First-principles data

compound & space group & method & remark & result \\
\hline
Ti$_2$Ni$_4$Al$_3$ & R$\bar{3}$m, No. 166 & GGA-PBE & - & shear modulus G 57 GPa; Young modulus 151 GPa \\
KCo$_4$O$_8$ & I4/m, No. 87 & r²SCAN & the magnetic order is undecided & energy of the lowest non-ferromagnetic order relative to the ferromagnetic state -1.8 meV per magnetic atom \\
HfFe$_2$Ge$_2$ & I4/mmm, No. 139 & r²SCAN & - & formation enthalpy -0.25 eV atom⁻¹ \\
Sc$_5$MnSi$_4$ & C2/m, No. 12 & GGA-PBE & - & atomic volume 18.1 Å³/atom \\
PbMg$_2$O$_4$ & Imma, No. 74 & r²SCAN & - & calculated band gap 1.71 eV \\
CuMnCr$_2$O$_6$ & P1, No. 1 & r²SCAN & - & energy of the lowest non-ferromagnetic order relative to the ferromagnetic state 11 meV per magnetic atom \\
elpasolite dipotassium sodium aluminum hexafluoride & - & G0W0 with the Bethe-Salpeter equation (from r²SCAN) & - & calculated optical gap E$_{opt}$ from G_0W_0 plus the Bethe-Salpeter equation 10.75 eV; lowest direct exciton energy (G0W0+BSE) 10.75 eV; calculated electron–hole binding energy counted in the optical gap E$_{opt}$ 1.59 eV \\
K3HTeO5 & P1 & r²SCAN+rVV10 & - & density ρ 3.34 g cm⁻³; decomposition energy ΔE$_d$ (compound minus competing phases) 7 meV/atom; cohesive energy per atom 3.75 eV atom⁻¹ \\